First-principles data

* Ba2Pt4ZnAs3 [P-4m2]: DFT-r2SCAN average interband dielectric loss factor ε″ over the 800–2500 nm band 20
* Ba4CaInAl5 [No. 187]: DFT-r2SCAN average interband dielectric loss factor ε″ over the 800–2500 nm band 29
* TiMnGa [No. 194]: DFT-r2SCAN average interband dielectric loss factor ε″ over the 800–2500 nm band 29
* WN [No. 8]: DFT-r2SCAN average interband dielectric loss factor ε″ over the 800–2500 nm band 14